Calculated properties

Q: What does MACE-MPA-0 (machine-learned potential) give for the Cd1 Hg4 Se2 Te3 (11-20) surface [R3m] (film thickness 6.8 Å)?
A: The E_surf is 0.12 J/m^2.